ZrTi$_2$Ni$_4$Sb$_4$ (I-42m) | DFT (r2SCAN) | shear modulus G 67.9 GPa | E 172 GPa | Poisson ratio (ν) 0.27 | calculated density 7.26 g cm⁻³ | bulk modulus (K) 122 GPa | universal anisotropy 0.01